{"formula": "CsRbK2Se2", "sg": "P4mm", "xc": "PET-MAD-S 1.6 (machine-learned potential)", "E_f [eV atom⁻¹]": -1.29}
{"formula": "LaPtBiO6", "sg": "P312", "xc": "DFT (PBEsol)", "E_f [eV atom⁻¹]": -1.60}
{"formula": "Cs3SbS3", "sg": "R3m", "xc": "PET-MAD-S 1.6+D3(BJ) (machine-learned potential)", "E_f [eV atom⁻¹]": -1.20}
{"formula": "NaNCO", "sg": "Cmcm", "xc": "r2SCAN+D3(BJ)", "E_f [eV atom⁻¹]": -0.28}
{"formula": "Rb2KTeH", "sg": "P4/mmm", "xc": "hybrid DFT (HSE06)", "E_f [eV atom⁻¹]": -0.74}
{"formula": "Ba2CN2Cl2", "sg": "C2/m", "xc": "PET-OMAD-S (machine-learned potential)", "E_f [eV atom⁻¹]": -1.63}
{"formula": "Al4PAs2Sb", "sg": "Pmm2", "xc": "hybrid DFT (HSE06)", "remark": "doubtful: it includes the strain energy of another functional's geometry", "E_f [eV atom⁻¹]": -0.54}
{"formula": "Y3LiCu2", "sg": "P4/mmm", "xc": "PET-MAD-S 1.6 (machine-learned potential)", "E_f [eV atom⁻¹]": -0.13}
{"formula": "AlGa2Ge", "sg": "P4/mmm", "xc": "hybrid DFT (HSE06)", "remark": "doubtful: it includes the strain energy of another functional's geometry", "E_f [eV atom⁻¹]": 0.15}
{"formula": "K2Y2SeS3", "sg": "Cm", "xc": "DFT (PBEsol)", "remark": "doubtful: it relaxed to a cell whose proportions differ from the given one's by over 8%", "E_f [eV atom⁻¹]": -1.86}
{"formula": "InGaSb2Se2Te4", "sg": "Pm", "xc": "optB88-vdW", "remark": "doubtful: it includes the strain energy of another functional's geometry", "E_f [eV atom⁻¹]": -0.22}
{"formula": "CsB2NbO6", "sg": "R-3m", "xc": "N12", "E_f [eV atom⁻¹]": -2.55}
{"formula": "InAl4As3P2", "sg": "Imm2", "xc": "WC", "remark": "doubtful: it includes the strain energy of another functional's geometry", "E_f [eV atom⁻¹]": -0.45}
{"formula": "Zr3Ti3Al2Si", "sg": "P-62m", "xc": "DFT (PBEsol)", "E_f [eV atom⁻¹]": -0.49}
{"formula": "ZrW2S6", "sg": "C2/m", "xc": "vdW-DF2", "E_f [eV atom⁻¹]": -1.02}
{"formula": "SnTiSe2Te2", "sg": "P2/m", "xc": "MS0", "remark": "doubtful: it includes the strain energy of another functional's geometry", "E_f [eV atom⁻¹]": -0.53}
{"formula": "Na2Ba2BiSb", "sg": "P-4m2", "xc": "hybrid DFT (HSE06)", "E_f [eV atom⁻¹]": -0.89}
{"formula": "CaCuN", "sg": "P42/mmc", "xc": "DFT-LDA", "E_f [eV atom⁻¹]": -0.79}
{"formula": "cubic BaF2", "sg": "Fm-3m", "case": "started as fluorite", "xc": "DFT (r2SCAN)", "E_f [eV atom⁻¹]": -4.18, "observed": "formation enthalpy -286.9 kcal/mol, or -4.147 eV/atom (single crystal, 298 K)"}
{"formula": "InAl2BAs4", "sg": "P3m1", "xc": "DFT (r2SCAN)", "E_f [eV atom⁻¹]": -0.21}
{"formula": "LaYSbC2", "sg": "I4mm", "xc": "SCAN", "remark": "doubtful: it includes the strain energy of another functional's geometry", "E_f [eV atom⁻¹]": 0.21}
{"formula": "ScRhZnAu", "sg": "Pmmm", "xc": "r2SCAN-L", "remark": "doubtful: it includes the strain energy of another functional's geometry", "E_f [eV atom⁻¹]": -0.60}
{"formula": "Rb2CdBr4", "sg": "I4/mmm", "xc": "hybrid DFT (HSE06)", "E_f [eV atom⁻¹]": -1.56}
{"formula": "Ga2AlNSb2", "sg": "P3m1", "xc": "DFT (r2SCAN)", "E_f [eV atom⁻¹]": 0.13}